First-principles data

corundum-type Mg$_{4}$Ta$_{2}$O$_{9}$, pressure: 12 GPa; r2SCAN meta-GGA (remark: doubtful); harmonic average of the effective mass of holes over crystal directions: 1.281 mₑ
KVN$_{2}$ (Fd$\bar{3}$m); r2SCAN meta-GGA (remark: doubtful); harmonic average of the effective mass of holes over crystal directions: 0.291 mₑ
H6InGaN2F6 (Cm); mBJ (remark: doubtful); harmonic average of the effective mass of holes over crystal directions: 5.789 mₑ
1T-PtS$_{2}$, (10$\bar{1}$0) biaxial strain, ε$_{∥}$ = +3%, ε$_{⊥}$ = 0; rVV10 (remark: doubtful); harmonic average of the effective mass of holes over crystal directions: 0.455 mₑ
monoclinic Y$_{2}$O$_{3}$, pressure: 20 GPa; DFT (PBEsol); harmonic average of the effective mass of holes over crystal directions: 1.674 mₑ; median photon energy of the optical transitions: 9.372 eV
pyrite-type SiN$_{2}$, uniaxial strain ∥ [001]: -2.4%; DFT-LDA (remark: doubtful); harmonic average of the effective mass of holes over crystal directions: 0.726 mₑ
C17H15NO4 (P1); r²SCAN+D3(BJ) (remark: doubtful); harmonic average of the effective mass of holes over crystal directions: 5.607 mₑ
C$_{14}$H$_{4}$S$_{12}$ (P$\bar{1}$), under biaxial strain of +1.2% in the (010) plane; r²SCAN+D3(BJ)-ATM; harmonic average of the effective mass of holes over crystal directions: 1.514 mₑ; energy relative to the unstrained structure: 0.867 meV/atom; direction-averaged in-plane stress σ$_{ip}$ (positive for tension): 0.381 GPa
RbCuF$_{6}$ (R$\bar{3}$m); DFT (PBEsol); harmonic average of the effective mass of holes over crystal directions: 4.206 mₑ; G$_{VRH}$: 3.90 GPa; Hill-averaged Young's modulus: 10.85 GPa; stiffness matrix element C11: 27.17 GPa; stiffness matrix element C12: 13.32 GPa
keatite (SiO$_{2}$) (P4$_{3}$2$_{1}$2), [001], [110] shear strain component = +1.2%; DFT (PBEsol) (remark: doubtful); harmonic average of the effective mass of holes over crystal directions: 3.223 mₑ
In$_{3}$Ga$_{3}$S$_{2}$Te$_{4}$ (Cm); r²SCAN+D3(BJ); harmonic average of the effective mass of holes over crystal directions: 0.664 mₑ
NaScAsH (P6$_{3}$mc); DFT (PBEsol); harmonic average of the effective mass of holes over crystal directions: 0.325 mₑ; G$_{VRH}$: 22.17 GPa; Hill-averaged Young's modulus: 57.00 GPa; stiffness matrix element C11: 87.66 GPa; stiffness matrix element C12: 51.58 GPa